DFT results

With r2SCAN, we obtain for a (110)-oriented surface of Ir3Si in I4/mcm (terminated by Ir2Si2 over Ir) a work function φ of 4.98 eV.

Calculations on a (001)-oriented surface of monoclinic NbAlO4 in C2/m (terminated by 2 O over Al) with r2SCAN yield a perpendicular relaxation of the outermost oxygen atoms away from the slab's central plane of 0.02 Å.